Crystal & Symmetry & System & Functional & Result \\
\hline
TaY7Si8O28 & P1 & - & HSE06 hybrid DFT & calculated band gap 1.90 eV \\
Zr2RhGe2 & C2/m & (31-1) surface & r2SCAN meta-GGA & electron work function 4.16 eV \\
PdGd4O7 & P-1 & - & r2SCAN meta-GGA & formation energy from the elements -3.20 eV/atom \\
Y2MoO6 & C2/c & interstitial F & r2SCAN, against HSE06's band edges & donor level below the CBM 2.06 eV; EA − EV 1.36 eV; depth of the defect's deepest level from the nearer band edge 1.36 eV \\
Cu2YKO4 & P4/mmm & - & r2SCAN meta-GGA & average volume per atom 13.0 Å3/atom \\
Mg5Ag3 & I4/mcm & interstitial He & r2SCAN meta-GGA & total magnetic moment of the cell with one extra He atom relative to the pristine cell 0.00 μB \\
ZnPd9Sb2(001) slab & P4/mmm & - & DFT (PBEsol) & surface formation energy 1.55 J/m2 \\
BaZrTe3 & Pnma & - & HSE06 hybrid DFT & calculated band gap 0.31 eV \\